First-principles data

| Crystal | System | Theory | Remark | ¹⁴N isotropic hyperfine coupling constant [MHz] | Nitrogen-14 anisotropic hyperfine parameter (A∥ − a)/2 [MHz] |
|---|---|---|---|---|---|
| GaN | Ta_Ga defect, charge +1, spin 1/2, about Cs symmetry, nucleus: N with 3 Ga at 1.98 Å and 1 Ta at 2.05 Å, 2.05 Å from the atom with the most spin | r²SCAN on HSE06 geometries | in a test radical the isotropic part was over 25% off the all-electron value | -0.83 | 1.49 |
| AlN | C_N-C_N complex, charge +3, spin 1/2, about Cs symmetry, nucleus: N with 5 Al at 1.87 to 2.19 Å, 4.34 Å from the atom with the most spin | r²SCAN on HSE06 geometries | in a test radical the isotropic part was over 25% off the all-electron value | 4.33 | 0.93 |